crystal & space group & case & method & remark & result \\
\hline
self-trapped-hole peroxide state (q = +2) in a-In-Ga-Zn-O with In:Ga:Zn = 2:1:2 & - & on atoms within a few Å of an O site at the top of the valence band, originally bonded to Zn at 1.91 Å, Zn at 1.95 Å, In at 2.04 Å, Zn at 2.22 Å & HISS & a learned potential made the glass; not checked against measurements, and a related check on crystals missed; a single hole may be bound too weakly; one site in one model & effective correlation energy U -0.37 eV \\
C$_2$H$_4$ on clean α-Al$_2$O$_3$(0001) & - & coverage 0.73 per nm², intact & r2SCAN+rVV10 & - & deformation energy of the surface 0.19 eV; deformation energy of the adsorbate 0.01 eV; interaction energy of the deformed adsorbate and surface -1.11 eV; nonlocal dispersion term of the adsorption energy -0.18 eV; zero-point energy change on adsorption 0.06 eV; highest harmonic wavenumber of the adsorbate 3227 cm-1 \\
2H-AlN & - & H$_\text{i}$–V$_\text{N}$ pair, charge -1, spin 1/2, about C1 symmetry, nucleus: H with 2 Al at 1.64 to 1.65 Å, part of the defect, 3.28 Å from the atom with the most spin & HSE06 & - & principal ¹H hyperfine value (smallest in size) 0.08 MHz; principal ¹H hyperfine value (middle in size) -0.82 MHz; principal ¹H hyperfine value (largest in size) -9.19 MHz \\
gas-phase protolysis MoO2Cl2 + HN(CH3)2 → MoO2(N(CH3)2)Cl + HCl & - & - & r2SCAN-D4//ωB97X-D3(BJ) & the same calculation in ωB97M-V missed its lab check on activation energies & activation enthalpy at 298 K (from separated reactants, singlet path) 24.6 kJ/mol \\
polar Pca2₁ phase of Hf$_{0.5}$Zr$_{0.5}$O$_2$ doped with N on 3.12% of anion sites and compensated by vacancies on 1.56% of O sites & - & stress-free, one quasi-random Hf16Zr16O61N2 cell & HSE06 on r2SCAN+rVV10 geometries & not checked against measurements & calculated band gap (counting any defect levels) 4.65 eV \\
bare Cu(100) & - & ordered monolayer of the alkyne C20H38 (R-C≡CH → RCC* + ½ H2, R = octadecyl), 3.94 molecules per nm², 1 per cell & r2SCAN+rVV10 on rev-vdW-DF2 geometries & this kind of calculation missed its lab check; such changes were mostly too negative & change in work function on coating -1.59 eV \\
rutile GeO$_2$ & No. 136 & N$_\text{O}$ & DD-RSH-CAM & - & distance from the N atom to its nearest neighbour, O (charge +1) 1.54 Å; displacement of the N atom from the lattice site (charge +1) 0.32 Å; distance from the N atom to its nearest neighbour, Ge (charge 0) 1.92 Å; displacement of the N atom from the lattice site (charge 0) 0.03 Å; distance from the N atom to its nearest neighbour, Ge (charge -1) 1.82 Å; displacement of the N atom from the lattice site (charge -1) 0.00 Å \\
BPSG dielectric containing three boron and two phosphorus atoms per 14 silicon atoms (represented by Si$_{28}$B$_6$P$_4$O$_{75}$) & - & over 5 cells of 113 atoms & r2SCAN+rVV10 & the glass is a bond-switching model & calculated median gap at Γ with tail states 5.76 eV \\